DFT results

crystal  symmetry  method  remark  result
Ta₄C₃O  Pm3̄m, no. 221  r²SCAN  -  theoretical density 14.52 g/cm³; average nearest-neighbor distance 2.230 Å; cell length a 4.460 Å; mean C–neighbor distance (6 nearest neighbors) 2.230 Å; mean O–neighbor distance (6 nearest neighbors) 2.230 Å
HfVW₂  F4̄3m, no. 216  r²SCAN  -  theoretical density 15.16 g/cm³; average nearest-neighbor distance 2.769 Å; cell length a 6.396 Å; average distance from the Hf site to its 8 nearest neighbors 2.769 Å
CaLaAsTe  R3m  PET-OMAD-S (machine-learned potential)  without LO-TO splitting  top zone-centre optical mode 192 cm⁻¹
MgLuAu₂Zn₂  P3̄m1, no. 164  vdW-DF-C09  -  E_form -0.54 eV atom⁻¹